Simulation summary

We ran HSE06 on a neutral Se interstitial in Zr6CoSe2 (P31m) (27-atom cell) and found that its D(E) averaged from about 0.4 eV below to about 0.4 eV above EF is 0.527 states/eV per atom.

We ran PBEsol on CuGaSn2O6 (No. 146) and found that its D(E) averaged from about 0.4 eV below to about 0.4 eV above EF is 0.599 states/eV per atom.

When TaWMo2(110) surface (No. 123) (4.5 Å slab) is calculated with HSE06, the E_vac − EF is 4.54 eV.

When the point defect Mg_Sn^{0} in Mg3Zn2Sn (No. 123) (54-atom host supercell) is calculated with r2SCAN, the D(E) averaged from about 0.4 eV below to about 0.4 eV above EF is 0.330 states/eV per atom.

We ran r2SCAN on Hf2AlN MAX phase(10-10) surface (13.7 Å slab) and found that its D(E) averaged from about 0.2 eV below to about 0.2 eV above EF is 0.529 states/eV per atom.

We ran LDA on FeCoAl (P3m1) and found that its D(E) averaged from about 0.4 eV below to about 0.4 eV above EF is 0.818 states/eV per atom, its spin polarisation in the vicinity of the Fermi level is -9.38 % and its maximum spin magnetic moment on a single atom is 2.495 μB.

When AlGa4N3As2 (P1) is calculated with r2SCAN, the mean atomic volume is 15.0 Å^3/atom.

We ran PET-OMat-S (machine-learned potential) on Ti3Co3RuAl (No. 20) and found that its transverse wave speed cT in a polycrystalline solid is 3.442 km/s and its elastic-constant Debye temperature TD is 482.9 K.

We ran r2SCAN on VSe (No. 63) and found that its unit-cell edge length a is 3.843 angstrom, its cell length b is 6.373 angstrom and its length of lattice vector c is 6.035 angstrom.

When a neutral Ag-on-Se antisite in AgCu2SbSe4 (I-42m) (32-atom cell, from the pure elements) is calculated with r2SCAN, the defect formation enthalpy ΔHf is 1.23 eV.

When the point defect Fe_Ni^{0} (site 2 of 3) in FeNi5B6 (No. 38) (36-atom host supercell) is calculated with HSE06, the D(E) averaged from about 0.4 eV below to about 0.4 eV above EF is 0.185 states/eV per atom, the spin polarisation in the vicinity of the Fermi level is 7.41 %, the total spin magnetic moment of the cell is 8.445 μB and the maximum spin magnetic moment on a single atom is 2.337 μB.

We ran LDA on Fe4Ni(10-11) surface (No. 166) (8.4 Å slab) (remark: doubtful: it includes the strain energy of another functional's geometry) and found that its surface formation energy is 3.10 J m-2.